Calculated properties

Task: estimate the binary-encounter-Bethe (BEB) theory on G0W0 levels//ωB97X-D3(BJ) result for gaseous AlH2(OtBu) (name: (tert-butoxo)dihydridoaluminium) (remark: not checked against measurements).
Answer: total electron-impact ionization cross section at 100 eV 16.4 Å², total electron-impact ionization cross section at 200 eV 12.9 Å², total electron-impact ionization cross section at 500 eV 7.54 Å² and total electron-impact ionization cross section at 1000 eV 4.56 Å²

Q: What does binary-encounter-Bethe (BEB) theory on G0W0 levels//ωB97X-D3(BJ) give for gaseous WO2Cl (name: chlorodioxotungsten) (remark: not checked against measurements)?
A: The total electron-impact ionization cross section at 100 eV is 10.5 Å², the total electron-impact ionization cross section at 200 eV is 8.70 Å², the total electron-impact ionization cross section at 500 eV is 5.29 Å² and the total electron-impact ionization cross section at 1000 eV is 3.25 Å².

Q: What does binary-encounter-Bethe (BEB) theory on G0W0 levels//ωB97X-D3(BJ) give for gaseous TaCl5(NCMe) (name: (acetonitrile)pentachlorotantalum) (remark: not checked against measurements)?
A: The total electron-impact ionization cross section at 100 eV is 27.7 Å², the total electron-impact ionization cross section at 200 eV is 21.4 Å², the total electron-impact ionization cross section at 500 eV is 12.3 Å² and the total electron-impact ionization cross section at 1000 eV is 7.42 Å².

Task: estimate the binary-encounter-Bethe (BEB) theory on G0W0 levels//ωB97X-D3(BJ) result for gaseous n-C6H14 (name: hexane) (remark: not checked against measurements).
Answer: total electron-impact ionization cross section at 100 eV 17.3 Å², total electron-impact ionization cross section at 200 eV 13.6 Å², total electron-impact ionization cross section at 500 eV 7.88 Å² and total electron-impact ionization cross section at 1000 eV 4.75 Å²

Q: What does binary-encounter-Bethe (BEB) theory on G0W0 levels//ωB97X-D3(BJ) give for gaseous TaCl4(NHMe) (name: tetrachloro(methylamido)tantalum) (remark: not checked against measurements)?
A: The total electron-impact ionization cross section at 100 eV is 22.7 Å², the total electron-impact ionization cross section at 200 eV is 17.6 Å², the total electron-impact ionization cross section at 500 eV is 10.2 Å² and the total electron-impact ionization cross section at 1000 eV is 6.13 Å².

Task: estimate the binary-encounter-Bethe (BEB) theory on G0W0 levels//ωB97X-D3(BJ) result for gaseous CF2=C=CF2 (name: tetrafluoroallene) (remark: not checked against measurements).
Answer: total electron-impact ionization cross section at 100 eV 9.45 Å², total electron-impact ionization cross section at 200 eV 8.52 Å², total electron-impact ionization cross section at 500 eV 5.56 Å² and total electron-impact ionization cross section at 1000 eV 3.53 Å²

Q: What does binary-encounter-Bethe (BEB) theory on G0W0 levels//ωB97X-D3(BJ) give for gaseous AlCl3(CO) (name: carbonyltrichloroaluminium) (remark: not checked against measurements)?
A: The total electron-impact ionization cross section at 100 eV is 14.7 Å², the total electron-impact ionization cross section at 200 eV is 11.4 Å², the total electron-impact ionization cross section at 500 eV is 6.61 Å² and the total electron-impact ionization cross section at 1000 eV is 3.98 Å².

Task: estimate the binary-encounter-Bethe (BEB) theory on Hartree-Fock orbitals with an ωB97M-V threshold result for gaseous TaO(OH)(OtBu)2 (name: bis(tert-butoxo)(hydroxo)oxotantalum) (remark: not checked against measurements).
Answer: total electron-impact ionization cross section at 100 eV 29.2 Å², total electron-impact ionization cross section at 200 eV 24.1 Å², total electron-impact ionization cross section at 500 eV 14.6 Å² and total electron-impact ionization cross section at 1000 eV 8.94 Å²

Task: estimate the binary-encounter-Bethe (BEB) theory on G0W0 levels//ωB97X-D3(BJ) result for gaseous SiHMeCl2 (name: dichloro(methyl)silane) (remark: not checked against measurements).
Answer: total electron-impact ionization cross section at 100 eV 12.6 Å², total electron-impact ionization cross section at 200 eV 9.64 Å², total electron-impact ionization cross section at 500 eV 5.48 Å² and total electron-impact ionization cross section at 1000 eV 3.28 Å²

Q: What does binary-encounter-Bethe (BEB) theory on G0W0 levels//ωB97X-D3(BJ) give for gaseous WOF4(AsH3) (name: (arsine)tetrafluorooxotungsten) (remark: not checked against measurements)?
A: The total electron-impact ionization cross section at 100 eV is 14.7 Å², the total electron-impact ionization cross section at 200 eV is 12.8 Å², the total electron-impact ionization cross section at 500 eV is 8.09 Å² and the total electron-impact ionization cross section at 1000 eV is 5.07 Å².

Task: estimate the binary-encounter-Bethe (BEB) theory on G0W0 levels//ωB97X-D3(BJ) result for gaseous Sb(OH)3 (name: trihydroxoantimony) (remark: not checked against measurements).
Answer: total electron-impact ionization cross section at 100 eV 9.97 Å², total electron-impact ionization cross section at 200 eV 8.25 Å², total electron-impact ionization cross section at 500 eV 5.01 Å² and total electron-impact ionization cross section at 1000 eV 3.08 Å²

Task: estimate the binary-encounter-Bethe (BEB) theory on G0W0 levels//ωB97X-D3(BJ) result for gaseous WF3Cl3 (name: trichlorotrifluorotungsten) (remark: not checked against measurements).
Answer: total electron-impact ionization cross section at 100 eV 16.9 Å², total electron-impact ionization cross section at 200 eV 14.1 Å², total electron-impact ionization cross section at 500 eV 8.62 Å² and total electron-impact ionization cross section at 1000 eV 5.32 Å²